Calculated properties

## kullerudite (nickel diselenide), evaluated at temperature T = 600 K
r²SCAN results
frequency below which heat is carried in 100 nm grains (50%): 90 cm-1
frequency below which heat is carried in 100 nm grains (90%): 144 cm-1

## CGa₃N₃Si in Pm
r²SCAN results
electronic permittivity: 5.62
ionic permittivity: 4.44
refractive index: 2.37
birefringence: 0.047
reflectance below the gap: 0.165
electronic polarisability: 12.8 Å³ per formula unit

## MnSeTe₄Zn₄ in I-4, evaluated at temperature T = 300 K
r²SCAN+rVV10 results
lattice thermal conductivity (a): 8.9 W/(m K)
lattice thermal conductivity (b): 8.9 W/(m K)
lattice thermal conductivity (c): 8.5 W/(m K)

## Rb2PuCl5 in Pnma
r²SCAN+rVV10 results
remark: without LO-TO splitting
highest zone-center phonon: 248 cm-1

## Cl₆CrRb₃ in R-3c, evaluated at temperature T = 300 K
r²SCAN+U+rVV10 results
median free path (heat carriers): 16 nm
median speed (heat carriers): 1.6 km/s
median lifetime (heat carriers): 9.2 ps

## BaMnO2Se in Cmcm
r²SCAN results
vibrational free energy (50 K): 50 meV/atom
vibrational free energy (100 K): 46 meV/atom
vibrational free energy (200 K): 30 meV/atom
vibrational free energy (298 K): 5 meV/atom
vibrational free energy (600 K): -109 meV/atom
vibrational free energy (1000 K): -319 meV/atom

## Se₄Te in Cc, electron carriers
HSE06 + spin-orbit coupling results
highest power factor over relaxation time (300 K): 13 ×10¹⁰ W/(m K² s)
highest power factor over relaxation time (600 K): 23 ×10¹⁰ W/(m K² s)
highest power factor over relaxation time (900 K): 26 ×10¹⁰ W/(m K² s)

## chalcopyrite magnesium silicon diphosphide
r²SCAN results
highest mode slope: 7.8 cm-1/GPa
highest mode Gruneisen parameter: 1.27
least Gruneisen parameter of modes from 50 cm-1: -1.2
bulk modulus: 78 GPa

## AgMgO₄P in I-4
r²SCAN results
remark: signs depend on the cell's orientation
second-harmonic coefficient (d31): -0.93 pm/V
second-harmonic coefficient (d14): -0.10 pm/V

## O₈V₂W in Cm, electron carriers
HSE06 + spin-orbit coupling results
Seebeck coefficient at 300 K (doping 1e+18 per cm³): -623 μV/K
Seebeck coefficient at 300 K (doping 1e+19 per cm³): -426 μV/K
Seebeck coefficient at 300 K (doping 1e+20 per cm³): -234 μV/K
Seebeck coefficient at 300 K (doping 1e+21 per cm³): -75 μV/K

## Zn2GeSiAs4 in I-4, electrons
r²SCAN + spin-orbit coupling results
remark: The undoped crystal's own electrons and holes change the coefficient by 10 μV/K or more up to 10¹⁸ per cm³ at 900 K, and the second set's often at heavier doping and lower temperature too. Those values hang on the gap, and on giving electrons and holes the same relaxation time. r2SCAN usually makes a gap too narrow. HSE06 gives these bands a gap of 1.34 eV
Seebeck coefficient at 900 K (doping 1e+18 per cm³): -535 μV/K
Seebeck coefficient at 900 K (doping 1e+19 per cm³): -358 μV/K
Seebeck coefficient at 900 K (doping 1e+20 per cm³): -194 μV/K
Seebeck coefficient at 900 K (doping 1e+21 per cm³): -95 μV/K

## BaF₈Sc₂ in C2/m, electron carriers
r²SCAN + spin-orbit coupling results
remark: The electrons are so heavy that they may hop rather than move in bands, which the calculation assumes
Seebeck coefficient at 600 K (doping 1e+18 per cm³): -819 μV/K
Seebeck coefficient at 600 K (doping 1e+19 per cm³): -621 μV/K
Seebeck coefficient at 600 K (doping 1e+20 per cm³): -422 μV/K
Seebeck coefficient at 600 K (doping 1e+21 per cm³): -224 μV/K